PET-OMAD-S+D3(BJ) (machine-learned potential) run on ordered AlTe0.25Se0.5S0.25, two-dimensional (2D) nanosheet, uniaxial strain ε_yy = +1%, y in-plane and ⊥ shortest lattice vector finished: strain energy per atom = 0.493 meV atom⁻¹, σ_2D (uniaxial, tensile positive) = 0.526 N/m
revTPSS run on ordered Hf0.5Zr0.5O2 (#115) (remark: doubtful: it includes the strain energy of another functional's geometry) finished: formation energy from the elements = -3.5 eV/atom
DFT (PBE) run on ordered Cd0.8Hg0.2S (#119) finished: formation energy from the elements = -0.5 eV/atom
PBE+rVV10L run on ordered In0.25Ga0.75Se (#156) (remark: doubtful: it includes the strain energy of another functional's geometry) finished: formation energy from the elements = -0.5 eV/atom
TPSS run on YGaAl2N4 (#111), under +1.8% shear between [110] and [001] finished: orientationally averaged effective hole mass (harmonic average) = 1.545 m0
r2SCAN meta-GGA run on Al5YN6 (P4/mmm) finished: mass density = 4.418 g/cc, mean distance to the closest neighbouring atom = 1.968 Å, unit cell dimension a = 3.056 Å, length of lattice vector c = 12.39 Å, avg. NN distance at the Y site (6 neighbors) = 2.223 Å
DFT (PBE) run on Ge3N4 (#220) (remark: doubtful) finished: formation energy from the elements = 0.1 eV/atom; vs experiment: Ge3N4 (phase not stated): formation enthalpy = -68.2 kJ/mol (298 K)
DFT (PBE) run on B2NP (#156) finished: effective mass of electrons = 0.42 m0
DFT (PBE) run on Ga2AlAs3 (#146) finished: cell volume per atom = 24 Å^3/atom
SCAN run on Ca2TiSnO6 (#123) (remark: doubtful) finished: orientationally averaged effective hole mass (harmonic average) = 1.138 m0
GW (G0W0 from PBE) run on C (#227), at a pressure of 6 GPa finished: calculated bandgap energy = 5.5 eV; vs experiment: C (diamond, Fd-3m) at ambient pressure: band gap = 5.33 eV (indirect)
r2SCAN meta-GGA run on TiV2 (Fd-3m) finished: DOS within ~0.2 eV of E_F = 2.714 states/eV per atom
SevenNet-l3i5 (machine-learned potential) run on cubic perovskite SrCoO3, (111)-plane biaxial strain: -1% finished: strain energy per atom = 1.478 meV atom⁻¹, mean biaxial stress (tension positive) = -2.060 GPa
r²SCAN+D3(BJ)-ATM run on LiAgO (#139) (remark: without LO-TO splitting) finished: highest phonon wavenumber at q = 0 (without LO–TO splitting) = 653 cm⁻¹
DFT-LDA run on SnCd3Se2Te2 (#6), lattice parameters set to SnGe3Se2Te2 values finished: DOS within ~0.2 eV of E_F = 0.255 states/eV per atom
DFT (PBE) run on NaSc2AuO4 (#12), -0.8% [100] uniaxial strain finished: maximum first-shell bond length around scandium = 2.202 Å, avg. transverse strain ε_T = 0.272 %